bare Cu2O(111), ordered monolayer of the phosphonic acid C11H23O3P (R-PO(OH)2 → RPO3H* + H*, R = undec-10-enyl, H* on a surface anion); optB88-vdW on rev-vdW-DF2 geometries (remark: this kind of calculation missed its lab check; a non-stoichiometric surface may be more stable; at one density or more, not every molecule is bonded to the surface; at one density or more, protons moved, so the layer isn't quite the equation's product; at one density or more, includes a rearrangement of the surface); surface coverage giving the lowest energy per molecule, out of 3.23 and 4.84 3.23 molecules/nm²
pristine (111) facet of Cu, ordered monolayer of the carboxylic acid C13H23F3O2 (R-COOH → RCOO* + ½ H2, R = 12,12,12-trifluorododecyl); rev-vdW-DF2 (remark: this kind of calculation missed its lab check); molecular areal density of lowest energy per molecule (candidates 3.04, 3.64 and 4.55) 4.55 molecules/nm²
pristine m-HfO₂(-111), ordered monolayer of the carboxylic acid C12H24O2 (R-COOH → RCOO* + H*, R = undecyl, H* on a surface anion); optB88-vdW on rev-vdW-DF2 geometries (remark: this kind of calculation missed its lab check); surface coverage giving the lowest energy per molecule, out of 2.29 and 4.58 2.29 molecules/nm²